Simulation summary

stannite silver zinc tin sulfide / r2SCAN+rVV10 / D_calc: 4.86 g/cm3 / energy above the lowest-energy combination of other phases: 27 meV/atom / atomization energy per atom: 3.44 eV/atom [expt.: Ag2ZnSnS4 (pirquitasite, I-4): density = 4.822 g/cm³ (calculated from X-ray cell, X-ray diffraction)]
trigonal HfZr2Mn9 (space group P3m1) / r2SCAN / D_calc: 7.42 g/cm3 / energy above the lowest-energy combination of other phases: 36 meV/atom / atomization energy per atom: 4.00 eV/atom / density of states at the Fermi level: 0.71 per eV per atom
ilmenite magnesium metatitanate / PBEsol / D_calc: 3.91 g/cm3 / energy above the lowest-energy combination of other phases: -20 meV/atom [expt.: density = 3.85 g/cm³]
Be15GeSi16As32 (space group I-4) / r2SCANh / D_calc: 4.16 g/cm3 / energy above the lowest-energy combination of other phases: 39 meV/atom
orthorhombic Ni2Si (dinickel silicide) (space group Pnma) / r2SCAN / D_calc: 7.56 g/cm3 / energy above the lowest-energy combination of other phases: -44 meV/atom / atomization energy per atom: 5.19 eV/atom / density of states at the Fermi level: 0.47 per eV per atom [expt.: density = 7.4 g/cm³ (orthorhombic, 298 K)]
MnCo7 (space group Im-3m) / r2SCAN / D_calc: 8.60 g/cm3 / energy above the lowest-energy combination of other phases: -12 meV/atom / atomization energy per atom: 4.61 eV/atom / density of states at the Fermi level: 0.72 per eV per atom
PtIn2 (space group Fm-3m), no spin / r2SCAN / D_calc: 10.74 g/cm3 / atomization energy per atom: 4.09 eV/atom / density of states at the Fermi level: 0.366 per eV per atom [expt.: PtIn2 (damiaoite, Fm-3m): density = 10.94 g/cm³ (given as specific gravity)]
monoclinic Ca2Zr3O8 (space group C2/m) / r2SCAN / D_calc: 4.30 g/cm3 / energy above the lowest-energy combination of other phases: 59 meV/atom / atomization energy per atom: 6.94 eV/atom
Ta2Nb3Mo2 (space group I4/mmm) / r2SCAN / D_calc: 11.47 g/cm3 / energy above the lowest-energy combination of other phases: 14 meV/atom / atomization energy per atom: 6.74 eV/atom / density of states at the Fermi level: 1.06 per eV per atom
monoclinic GeSiSe3 (space group P2_1/c) / vdW-DF3-opt2 / D_calc: 4.46 g/cm3 / energy above the lowest-energy combination of other phases: 23 meV/atom
trigonal CdAs2 (cadmium diarsenide) (space group P-3m1) / r2SCAN+rVV10 / D_calc: 6.73 g/cm3 / energy above the lowest-energy combination of other phases: 209 meV/atom / atomization energy per atom: 2.41 eV/atom / density of states at the Fermi level: 0.34 per eV per atom [expt.: CdAs2 (I4122): density = 5.86 g/cm³ (293 K)]
trigonal PbSb4Te7 (space group P-3m1) / vdW-DF3-opt2 / D_calc: 6.70 g/cm3 / energy above the lowest-energy combination of other phases: 3 meV/atom
monoclinic CsAlS3 (space group P2_1/c) / r2SCAN+rVV10 / D_calc: 3.05 g/cm3 / energy above the lowest-energy combination of other phases: 21 meV/atom / atomization energy per atom: 3.98 eV/atom
Gd2Zr2O7 (space group Fd-3m) / r2SCAN / D_calc: 6.85 g/cm3 / energy above the lowest-energy combination of other phases: 19 meV/atom / atomization energy per atom: 7.32 eV/atom
orthorhombic LaMgRh (space group Pnma) / r2SCAN / D_calc: 6.52 g/cm3 / energy above the lowest-energy combination of other phases: -32 meV/atom / atomization energy per atom: 4.31 eV/atom / density of states at the Fermi level: 0.50 per eV per atom
monoclinic AlSb7(PO4)8 (space group Cm) / rev-vdW-DF2 / D_calc: 4.11 g/cm3 / energy above the lowest-energy combination of other phases: 29 meV/atom
orthorhombic NdScO3 (neodymium scandate) (space group Pnma) / r2SCAN / D_calc: 6.07 g/cm3 / energy above the lowest-energy combination of other phases: -47 meV/atom [expt.: density = 6.122 g/cm³ (perovskite, from unit-cell volume)]
tetragonal WAl (space group P4/nmm) / r2SCAN / D_calc: 11.41 g/cm3 / energy above the lowest-energy combination of other phases: 27 meV/atom / atomization energy per atom: 5.90 eV/atom / density of states at the Fermi level: 0.40 per eV per atom
triclinic La17Sn6WO36 (space group P1) / r2SCAN / D_calc: 6.05 g/cm3 / energy above the lowest-energy combination of other phases: 128 meV/atom / atomization energy per atom: 6.34 eV/atom
Al2Ge2O7 (space group C2/c) / r2SCAN+rVV10 / D_calc: 4.14 g/cm3 / energy above the lowest-energy combination of other phases: 48 meV/atom / atomization energy per atom: 5.75 eV/atom
Hf2Fe3Co (space group P63/mmc) / r2SCAN / D_calc: 11.22 g/cm3 / energy above the lowest-energy combination of other phases: 28 meV/atom / atomization energy per atom: 5.50 eV/atom / density of states at the Fermi level: 0.59 per eV per atom
cubic Ti3ZnN (space group Pm-3m) / r2SCAN / D_calc: 5.43 g/cm3 / energy above the lowest-energy combination of other phases: 23 meV/atom / atomization energy per atom: 5.04 eV/atom / density of states at the Fermi level: 0.61 per eV per atom
CuPt7N16 (space group R-3) / r2SCAN / D_calc: 12.31 g/cm3 / energy above the lowest-energy combination of other phases: 452 meV/atom / atomization energy per atom: 4.60 eV/atom / density of states at the Fermi level: 0.14 per eV per atom
tetragonal Sr2BeSi2O7 (space group P-42_1m) / r2SCAN / D_calc: 3.90 g/cm3 / energy above the lowest-energy combination of other phases: 2 meV/atom / atomization energy per atom: 6.27 eV/atom